First-principles data

1. NpSc2Cs2Te6 (C2/m, no. 12): r2SCAN+rVV10 energy offset ΔE to the next same-spin valence band 0.00 eV
2. NpCdLi2F8 (I-4, no. 82): r2SCAN meta-GGA energy offset ΔE to the next same-spin valence band 0.00 eV, energy separation between the spin-up and spin-down valence-band maxima 2.72 eV
3. HfPdF6 (Fm-3m, no. 225): r2SCAN meta-GGA energy offset ΔE to the next same-spin valence band 0.00 eV
4. CuCeNa2Cl8 (P-1, no. 2): r2SCAN+rVV10 energy offset ΔE to the next same-spin valence band 0.00 eV
5. Pa2CrZnO8 (C2/m, no. 12): r2SCAN meta-GGA energy offset ΔE to the next same-spin valence band 0.12 eV
6. BaMn2O4 (P21/m): r2SCAN+U energy offset ΔE to the next same-spin valence band 0.28 eV
7. C10H22CoN4O16P4 (P-1, no. 2): r2SCAN+U+rVV10 energy offset ΔE to the next same-spin valence band 0.19 eV, energy separation between the spin-up and spin-down valence-band maxima 0.42 eV
8. Cs2Mn3Br8 (C2/m): r2SCAN+U+rVV10 energy offset ΔE to the next same-spin valence band 0.03 eV
9. InMnCaCl5 (C2/c, no. 15): r2SCAN+U+rVV10 energy offset ΔE to the next same-spin valence band 0.27 eV
10. Li2FeBr4 (Cmmm): r2SCAN+U energy offset ΔE to the next same-spin valence band 0.04 eV
11. VCrCl4 (C2/c, no. 15): r2SCAN+U energy offset ΔE to the next same-spin valence band 0.20 eV
12. BaSrNiF6 (P-31c): r2SCAN+U energy offset ΔE to the next same-spin valence band 0.00 eV, energy separation between the spin-up and spin-down valence-band maxima 0.12 eV